First-principles data

HSE06 predicts that Ni2As (No. 129) (remark: doubtful: it includes the strain energy of another functional's geometry) has a ΔE_f of -0.25 eV atom⁻¹.

r²SCAN predicts that SrBe2PAs (No. 107) has a ΔE_f of -0.78 eV atom⁻¹.

r²SCAN+SOC gives CdHg2Mg2Te5 (No. 160) (remark: doubtful: it includes the strain energy of another functional's geometry) a ΔE_f of -0.62 eV atom⁻¹.

HSE06 predicts that Ru2CO (No. 160) (remark: doubtful: it includes the strain energy of another functional's geometry) has a ΔE_f of 0.12 eV atom⁻¹.

HSE06 predicts that Y2Cu2Te3S (No. 8) has a ΔE_f of -1.20 eV atom⁻¹.

LAK predicts that Li2BaAsP (No. 107) (remark: doubtful: it includes the strain energy of another functional's geometry) has a ΔE_f of -0.93 eV atom⁻¹.

HSE06 predicts that In3B4P4As3 (R3m) has a ΔE_f of -0.08 eV atom⁻¹.

r²SCAN gives NaLuPoTe (No. 156) (superlattice with a 3 + 3 repeat) a ΔE_f of -1.36 eV atom⁻¹.

PBEsol gives MgGa2SiO6 (No. 146) a ΔE_f of -2.35 eV atom⁻¹.

HSE06 gives Ti3Ni3InGa2 (No. 38) a ΔE_f of -0.48 eV atom⁻¹.

optB86b-vdW predicts that In4GaSb3As2 (No. 160) (remark: doubtful: it includes the strain energy of another functional's geometry) has a ΔE_f of -0.10 eV atom⁻¹.

r²SCAN+D4 predicts that Ca2SeH2 (No. 164) has a ΔE_f of -1.29 eV atom⁻¹.

HSE06 gives NbV2RuN4 (No. 156) (remark: doubtful: it includes the strain energy of another functional's geometry) a ΔE_f of -0.70 eV atom⁻¹.

PET-OMAD-S (machine-learned potential) gives Cs3AgBr4 (Pm-3m) a ΔE_f of -1.33 eV atom⁻¹.

mBEEF gives HfTi2ZrN4 (P3m1) a ΔE_f of -1.71 eV atom⁻¹.

PET-OMat-S (machine-learned potential) gives CsLuSTe (R3m) a ΔE_f of -1.54 eV atom⁻¹.